Calculated properties

Mg2TlNaF6 in P4/mmm, tetragonal by DFT (r2SCAN) → field gradient Vzz (Na) 0.007 ×10²¹ V/m², field gradient's asymmetry (Na) 0.00, quadrupole coupling size (Na) 0.017 MHz, highest NQR line (Na) 0.008 MHz, field gradient Vzz (Tl) 1.06 ×10²¹ V/m², field gradient's asymmetry (Tl) 0.00